Computed values

[Ni(OH)2(H2O)4] species in an aqueous medium, six-coordinate octahedral, total spin 1; B3LYP-D4/C-PCM with 12 explicit outer waters; average Ni–OH bond length 2.050 Å; d_avg(Ni–OH₂) 2.148 Å; average hydrogen-bond number ⟨NHB⟩ (donor: solute, acceptor: outer waters) 8; mean number of HOH···solute hydrogen bonds from the outer waters 6.3